First-principles data

Calculations on a B atom (in BClH3N2; bonded to N and Cl, and to N of the surface) of the adsorbed product of the step N-BCl2* + N2H4 → N-BCl(NHNH2)* + HCl (earlier: BCl3 binds at N-H and loses Cl as HCl) on NH2/NH-terminated β-Si3N4(0001) with 6.0 NH2 nm⁻² and 6.0 NH nm⁻² (0.67 nm⁻² coverage) with PBEsol ΔSCF on r2SCAN+rVV10 geometries (remark: not checked against measurements; the product may have lower forms) yield a core-level B 1s binding-energy shift (relative to B bonded to 3 Cl in gaseous BCl3) of -4.79 eV.
With r2SCAN ΔSCF, we obtain for the silicon-vacancy pair (SiB–VB) in h-BN (at the measured lattice, charge 0, atom: B with 2 N at 1.41 to 1.44 Å and 1 Si at 2.00 Å, 2.0 Å from the defect) (remark: such values missed their lab check, which had only other elements) a core-level B 1s binding-energy shift (relative to the perfect crystal) of -1.37 eV, an initial-state part of the B 1s shift (relative to the perfect crystal) of -0.69 eV and a final-state (screening) part of the B 1s shift (relative to the perfect crystal) of -0.68 eV.